Calculations on a Zn atom (bonded to 4 O; 3.77 Å from the defect) at interstitial H (charge +1; as a hydroxyl; nearest metals Zn at 2.4 Å, Zn at 2.6 Å, Zn at 2.9 Å, In at 2.9 Å and In at 3.4 Å) in In-Ga-Zn oxide (amorphous, 1:1:2 metal atomic ratio) with DFT (r2SCAN) (remark: such values missed their lab check; a learned potential made the glass) yield a ⁶⁷Zn quadrupole coupling constant (C_Q) of 21.0 MHz and an EFG asymmetry parameter η of 0.31.